First-principles data

Formula & Symmetry & Case & Theory & Remark & Surface energy γ [J/m^2] \\
\hline
IrAl3 & No. 136 & (100)-oriented surface, slab thickness = 13.1 Å & DFT (PBEsol) & - & 2.05 \\
Zr4Cu3 & No. 139 & (110)-oriented surface, slab thickness = 11.4 Å & DFT (PBEsol) & - & 1.84 \\
ZrRhPdAl & No. 119 & (100)-oriented surface, slab thickness = 4.1 Å & DFT (r2SCAN) & - & 1.67 \\
TaMn & No. 221 & (110)-oriented surface, slab thickness = 12.8 Å & optB88-vdW & doubtful: it includes the strain energy of another functional's geometry & 3.19 \\
AgAl3 & No. 129 & (110)-oriented surface, slab thickness = 4.1 Å & EAM (force field) & - & 1.03 \\
ScZrRuAg & No. 99 & (110)-oriented surface, slab thickness = 4.5 Å & DFT (PBEsol) & - & 1.47 \\
MgPdAu6 & I4/mmm & (100) surface, 8.0 Å film & DFT (PBEsol) & - & 1.34 \\
MgPt2Si2 & No. 12 & (010)-oriented surface, slab thickness = 3.4 Å & DFT (PBEsol) & - & 2.06 \\
Nb2V2CN3 & No. 156 & (11-20)-oriented surface, slab thickness = 5.8 Å & hybrid DFT (HSE06) & doubtful: it includes the strain energy of another functional's geometry & 2.42 \\
nickel bismuthide & No. 63 & (100)-oriented surface, slab thickness = 9.2 Å & DFT-LDA & doubtful: it includes the strain energy of another functional's geometry & 0.98 \\
Rb2CaSn2Se4 & C2/m & (010) surface, 4.2 Å film & PET-OMat-S (machine-learned potential) & - & 0.19 \\
W5Mo3 & No. 123 & (110)-oriented surface, slab thickness = 6.7 Å & EAM (force field) & - & 2.42 \\
ZrNi2Cu & No. 139 & (100)-oriented surface, slab thickness = 7.6 Å & EAM (force field) & - & 2.17 \\
IrRh2Pt & No. 123 & (110)-oriented surface, slab thickness = 5.7 Å & DFT-LDA & doubtful: it includes the strain energy of another functional's geometry & 3.24 \\
CsRbCd2P2 & No. 164 & (11-20)-oriented surface, slab thickness = 6.6 Å & hybrid DFT (HSE06) & - & 0.42 \\
Y3Au2Ge4 & No. 12 & (010)-oriented surface, slab thickness = 6.6 Å & DFT-LDA & doubtful: it includes the strain energy of another functional's geometry & 1.36 \\